Calculated properties

Hf4S5Se3 (space group P3m1) by HSE06+D3(BJ) → computed widest gap near the Fermi level 1.406 eV, computed gap between filled and empty levels 1.406 eV
PtTa2S4Se2 (space group C2/m), sheet, 2 layers by rVV10 → work function 5.3 eV
(0001)-oriented Co3Ta surface (space group P6_3/mmc), d_slab = 10.3 Å by DFT-r2SCAN → work function 4.9 eV
Al4CoIr2La (space group R-3m), neutral V(Al) center (13-fold site), 32-atom supercell, elemental reference states by SevenNet-l3i5 (machine-learned potential) → formation energy 3.3 eV
Pt3In2Sb (space group Cmcm) by PET-MAD-S 1.6 (machine-learned potential) → lowest optical phonon at the zone centre (negative if imaginary) 62.21 cm⁻¹
Mg5S4Se (space group I4/mmm) by DFT-HSE06 → formation energy -1.5 eV/atom
CdZn2STe2 (space group I-4m2), neutral Zn interstitial, 30-atom cell by r2SCAN+D3(BJ)-ATM → computed widest gap near the Fermi level 1.335 eV, computed gap between filled and empty levels 1.335 eV
MnTlSbI6 (space group P312) by DFT-HSE06 → volume 44 Å³/atom
(100)-oriented Cu8P surface (space group I4/mmm), d_slab = 15.1 Å by vdW-DF2 (remark: doubtful: it includes the strain energy of another functional's geometry) → surface energy 1.1 J/m2
SnAg2 (space group I4/mmm) by DFT-r2SCAN → volume 20 Å³/atom
Nb3NiS6 (space group P6322), Ga substituting for Ni, 1 in 4 by DFT-HSE06 → net spin moment of the cell 5.341 μB, largest spin moment on one atom 1.472 μB
BaAuSn, (11-20) film, about 12 Å thick, with Ge for the outermost Sn by DFT-r2SCAN → work function 3.3 eV
Sn2GeTe4 (space group P-1), neutral V(Te) center (5-fold site), 35-atom supercell, elemental reference states by PET-OMat-S (machine-learned potential) → formation energy 0.5 eV
AlNiPdTi (space group F-43m) by SevenNet-l3i5 (machine-learned potential) → formation energy -0.7 eV/atom
CaHSBr (space group P6_3mc) by DFT-HSE06 → formation energy -1.5 eV/atom
NbI5 (space group P2_1/c), S(I) center (site 2 of 5), substitution level 1/20 by rVV10 → computed widest gap near the Fermi level 0.350 eV, computed gap between filled and empty levels 0.000 eV [expt.: undoped NbI5 (phase not stated): band gap 1.0 eV]